crystal  symmetry  system  method  E_surf [J m-2]
(11-20)-oriented CoCu2 surface  P-6m2  7.4 Å film  PET-OMat-S (machine-learned potential)  1.9